First-principles data

silicon carbide in No. 186, boron on the silicon sublattice at the Si core of a vacancy-type Frank partial, 4H polytype, b = 1/4[0001], u = ⟨11-20⟩, stacking-fault plane (0001), lowest-energy core model found, linear defect density 1 per 12.3 Å | r2SCAN | d_NN(B), bulk, q = -1: 1.76 Å | Lowdin charge of B, bulk defect in charge state -1: 0.10 e